Computed values

Calculations on a Si dangling bond (backed by two Si and one Ge, a centre of the Pb family) near the interface of SiO2 on Si0.75Ge0.25(001) strained to Si (0.9 Å into the Si0.75Ge0.25 from interface 1, total charge 0, reaction: Si• + H2S → Si-SH + H) with HISS (remark: one path at one site in one model; the bonds that change differ from those named; the released atom ends up bonded, not free; an end point may not be fully relaxed; not checked against measurements) yield an ETS − EIS of 0.55 eV, a barrier height for the reverse reaction of 1.03 eV and a reaction energy of -0.48 eV. With r2SCAN, we obtain for a Si DB backed by three Si atoms near the Si(001)/HfSiO₄ interface (0.6 Å into the Si from interface 1, the upper (001) face of Si against HfSiO4, total charge 0, reaction: Si• + H2S → Si-SH + H) (remark: one path at one site in one model; a route with other bond changes is lower; the released atom ends up bonded, not free; an end point may not be fully relaxed; more than one step, with one saddle converged; the path dips below its start; not checked against measurements) an ETS − EIS of 0.57 eV. With HSE06, we obtain for an N dangling bond (backed by two Si) near the interface of SiO2 on Si3N4 (6.6 Å into the amorphous Si3N4 from interface 2, total charge 0, reaction: N-H → bare N + H on a nearby anion) (remark: one path at one site in one model; not checked against measurements) an ETS − EIS of 1.65 eV, a barrier height for the reverse reaction of 0.18 eV and a reaction energy of 1.47 eV. With HISS, we obtain for Si dangling bond back-bonded to two Si and one O near the Al₂O₃/Si(001) interface (0.6 Å into the Si from interface 2, the lower (001) face of Si against Al2O3, total charge 0, reaction: Si-H + HF → Si-F + H2) (remark: one path at one site in one model; not checked against measurements) an ETS − EIS of 0.54 eV, a barrier height for the reverse reaction of 1.62 eV and a reaction energy of -1.08 eV. With HISS, we obtain for Si dangling bond back-bonded to two Si and one O near the HfO₂/Si(001) interface (0.6 Å into the Si from interface 2, the lower (001) face of Si against HfO2, total charge 0, reaction: among the atoms of Si-F + H2O, a step that breaks Si-F, Hf-O, O-Hf, Hf-O and O-H and forms Si-O, O-Hf, O-H, Hf-F and Hf-O) (remark: one path at one site in one model; a more direct path may be much lower; an end point may not be fully relaxed; more than one step, with one saddle converged; not checked against measurements) an ETS − EIS of 1.94 eV. With r2SCAN, we obtain for an O vacancy near the interface of SiO₂ deposited on the polar faces of Al₀.₂₅Ga₀.₇₅N (1.1 Å into the amorphous SiO2 from interface 2, the N face, (000-1), of Al0.25Ga0.75N against SiO2, total charge +1, reaction: Si-H-Si → Si-Si + H on a nearby anion) (remark: one path at one site in one model; not checked against measurements) an ETS − EIS of 2.75 eV, a barrier height for the reverse reaction of 1.50 eV and a reaction energy of 1.25 eV. With HSE06+D3(BJ), we obtain for a regular Hf-O bond near the interface of amorphous HfO₂ on monolayer WSe₂ (2.4 Å into the amorphous HfO2 from interface 1, total charge 0, reaction: Hf-O + HF → Hf-F + H-O) (remark: one path at one site in one model; not checked against measurements) an ETS − EIS of 1.05 eV, a barrier height for the reverse reaction of 1.26 eV and a reaction energy of -0.21 eV. Calculations on an N dangling bond (backed by three Ga) near the interface of SiO2 on the polar faces of GaN (0.8 Å into the GaN from interface 2, the N face, (000-1), of GaN against SiO2, total charge 0, reaction: N-H + H′2 → N-H′ + HH′) with r2SCAN (remark: one path at one site in one model; not checked against measurements) yield an ETS − EIS of 2.13 eV, a barrier height for the reverse reaction of 2.13 eV and a reaction energy of 0.00 eV.